Calculated properties

Calculations on O substituting for N (site 2 of 3) in Nb4VN5 (P-6m2) (1 in 20) with r2SCAN yield a lattice parameter a of 2.917 Å, a c lattice constant of 14.17 Å, a ⟨d_NN⟩ (dopant site, 6-fold coordination) of 2.242 Å and a relative change in volume per atom of 0.094 %.
Calculations on the (001) surface of Sc₃Se₂S (No. 71) (22.8 Å thick film) with r2SCAN+SOC yield a DOS near E_F (about ±0.2 eV) of 0.493 states/eV per atom.
Calculations on the (010) surface of Pd5Au4Ag2 (P-1) (14.5 Å film) with N12 yield a DOS near E_F (about ±0.2 eV) of 0.543 states/eV per atom.
With SevenNet-0 (machine-learned potential), we obtain for Hf₂Ge (No. 140) an enthalpy of formation of -0.7 eV per atom.
With HISS, we obtain for BaPd2Zn2 (Fmmm) a DOS near E_F (about ±0.4 eV) of 0.288 states/eV per atom.
Calculations on TiGeTe₄ (No. 36) with r2SCAN+D3(BJ) yield a lattice parameter a of 3.907 Å, a cell parameter along the b axis of 15.99 Å and a c lattice constant of 10.84 Å.
With PET-OMat-S+D3(BJ) (machine-learned potential), we obtain for S on the Br site (S_Br) in RhTe₆Br₃ (No. 167) (1 of 12 replaced) a substitution energy E_sub of 1.1 eV.
With r2SCAN, we obtain for a neutral Li antisite on the Si site (Li_Si) in BaLi₂SiTe₄ (No. 121) (supercell of 32 atoms) (remark: doubtful: the moment doesn't fit the electron count, so bands are partly filled on this k-mesh) a calculated width of the largest electronic gap close to E_F of 1.248 eV and a calculated ε(lowest unoccupied) − ε(highest occupied) of 0.000 eV.
With HISS, we obtain for a neutral Rh antisite on the Hf site (Rh_Hf) in SnNiRhHf (No. 216) (supercell of 32 atoms) a DOS near E_F (about ±0.4 eV) of 0.431 states/eV per atom.
Calculations on Bi on the Pt site (Bi_Pt) (site 3 of 3) in Pt₃VSe₅Te₃ (No. 156) (1 of 9 replaced) with rVV10 yield a substitution energy E_sub of 1.4 eV.
With PBEsol, we obtain for Li on the Ag site (Li_Ag) (next to 3 In and 6 Sr) in InAgSr (No. 157) (1 of 9 replaced) a DOS near E_F (about ±0.4 eV) of 0.594 states/eV per atom.
With r2SCANh, we obtain for Ga₂ZnGeO₆ (No. 164) a calculated width of the largest electronic gap close to E_F of 0.956 eV and a calculated ε(lowest unoccupied) − ε(highest occupied) of 0.956 eV.